Calculated properties

Crystal, Theory, Remark, Result
oxygen interstitial (O_i) in amorphous In2O3, HISS, "a learned potential made the glass; not checked against measurements, and a related check on crystals missed", standard deviation over sites of the transition level (0/-2) 0.27 eV; standard deviation over sites of the transition level above valence band (0/-2) 0.31 eV
"H_i defect in amorphous In-Sn-Zn oxide, cation ratio In:Sn:Zn = 4:1:1", HSE06 hybrid DFT, "a learned potential made the glass; not checked against measurements; the RPA puts such levels lower in energy; some of its traps are shallow in r2SCAN, and may ionise in a larger cell", "standard deviation over sites of the transition level (+1/-1) 0.25 eV; standard deviation over sites of the transition level (+1/-1, after any downhill hop at each charge) 0.26 eV"
H interstitial in an amorphous In-Al mixed oxide (In:Al = 2:1 by moles of metal), DD-PBE0, "a learned potential made the glass; not checked against measurements; some of its traps are shallow in r2SCAN, and may ionise in a larger cell", "standard deviation over sites of the transition level (+1/-1) 0.25 eV; standard deviation over sites of the transition level (+1/-1, after any downhill hop at each charge) 0.25 eV"